{"formula": "S diffusion along the coherent interface of Cu(111) with two sheets of h-BN", "case": "domain-matched at 1:1 surface unit cells, 0° twist, BN carrying strains of 0.7% and 0.7%", "xc": "rev-vdW-DF2", "remark": "the same calculation in r2SCAN missed its lab check; an idealized interface", "substitutional S energy relative to the most stable S site there [eV]": 0.00, "energy of the S–vacancy pair on the Cu lattice sites above the S ground-state configuration there [eV]": 0.50, "E(S interstitial or interstitialcy) − E(most stable S state there) [eV]": 0.83}